[r2SCAN+rVV10] bare W(110), NH3 adsorbed on a full inhibitor layer of butanethiol (bound by BuSH → C4H9* + S* + ½ H2; 2.7 per nm²), 1.48 nm² cell (remark: this method missed its lab check on layers' densities and losses; includes a rearrangement of the surface): ΔE_ads for the molecularly adsorbed state (negative = stable) = -0.36 eV
[LAK on r2SCAN geometries] amorphous Ga2O3, O atom (bonded to 3 Ga at 1.87 to 1.91 Å), undefected host, quenched structure no. 3 (remark: such values missed their lab check; a learned potential made the glass): ¹⁷O NMR quadrupolar coupling parameter C_Q = 5.56 MHz
[binary-encounter-Bethe (BEB) theory on Hartree-Fock orbitals with an ωB97M-V threshold] gaseous SiMe3(dmae), name: (2-dimethylaminoethoxy)trimethylsilane (remark: not checked against measurements): maximum total electron-impact ionization cross section = 25.6 Å², electron energy at the ionization cross section maximum = 77 eV
[r2SCAN + SOC] rhombohedral Y2Rh3Ge [R-3m] (remark: not checked against measurements): a-axis Drude plasma energy squared = 11.9 eV², squared Drude plasma frequency (ħω_p)² along c = 32.4 eV²
[PBE0-D3(BJ)//ωB97X-D3(BJ)] gas-phase dissociation InMe3(thf) → InMe2(thf) + CH3, thf: tetrahydrofuran (remark: not checked against measurements): D_0 = 2.73 eV
[scalar-relativistic ωB97M-V] neutral Fe atom interacting with a neutral Tc atom in vacuum, lowest state found, referenced to the free atoms (remark: not checked against measurements): interaction energy at a separation of 0.25 Å = 11323.4 eV, interaction energy at a separation of 0.3 Å = 7317.5 eV, interaction energy at a separation of 0.35 Å = 4895.7 eV, interaction energy at a separation of 0.4 Å = 3411.0 eV, interaction energy at a separation of 0.45 Å = 2434.5 eV, interaction energy at a separation of 0.5 Å = 1780.8 eV
[RPBE on r2SCAN geometries] cubic CoSi [P213], [100](001) slip, slip between atomic layers separated by 1.28 Å (remark: not checked against measurements): γ_usf with in-plane atomic positions held fixed and relaxation along the plane normal = 2017 mJ/m²
[B2GP-PLYP-D3(BJ)//ωB97X-D3(BJ)] gaseous ZrF4(NMe3), name: tetrafluoro(trimethylamine)zirconium (remark: not checked against measurements; the ion is at best metastable): anion vertical detachment energy = 0.78 eV